DFT results

With HSE06, we obtain for BaCe2EuO6 (Pmc2_1, no. 26) a calculated band gap of 1.49 eV. With r²SCAN, we obtain for SnBi (Fm-3m, no. 225) a volume of 31.4 Å³/atom. With r2SCAN+rVV10, we obtain for a (0001)-oriented surface of Mg2Al2Se5 (P-3m1, no. 164) a surface energy of 0.12 J/m2. Calculations on the (010) surface of CuSn2As3 (Cc) with r²SCAN (remark: on (010), C next to As, O to As and Sn) yield a barrier to splitting adsorbed CO2 in r2SCAN of 1.85 eV, a barrier to splitting gaseous CO2 in r2SCAN of 1.697 eV, an energy of CO2's fragments side by side in r2SCAN of 1.58 eV and a transition-state energy for splitting CO2 in r2SCAN of 1.70 eV. Calculations on the (110) surface of CsErZnSe3 (Cmcm) with r²SCAN yield a surface energy of 0.42 J/m2. With r²SCAN, we obtain for a (331)-oriented surface of Heusler Co2TiSn a work function of 3.87 eV. Calculations on Dy2Ni2Cu (Immm) with r²SCAN yield a volume of 17.4 Å³/atom. With r²SCAN, we obtain for ZrPd7As2 (I4/mmm, no. 139) a density of 9.92 g/cm³, an energy above competing phases of 12 meV/atom, a cohesive energy of 4.58 eV/atom and a states at Fermi level of 0.45 per eV per atom. With r²SCAN, we obtain for a (114)-oriented surface of Ca3Pd4Si4 (Immm, no. 71) a surface energy of 1.02 J/m2. With r²SCAN, we obtain for a (12-30)-oriented surface of phenacite-type germanium nitride a surface energy of 2.02 J/m2. With r²SCAN, we obtain for a (31-2)-oriented surface of Fe3Pd8 (C2/m, no. 12) a surface energy of 1.59 J/m2. Calculations on a (33-2)-oriented surface of Fe8Ni (C2/m, no. 12) with r²SCAN yield a surface energy of 2.66 J/m2.